HSE06 run on diamond cubic Si [No. 227], Fᵢ-Pt_Si complex, charge 0, spin 1/2, about Cs symmetry, nucleus: Pt with 4 Si at 2.25 to 2.35 Å, part of the defect and with the most spin (remark: transition-metal guests' couplings missed their lab check; sensitive to the k-mesh; much of the isotropic part may be the PAW potential's error; the orbital term is left out, and may be large) finished: ¹⁹⁵Pt isotropic hyperfine constant = -434 MHz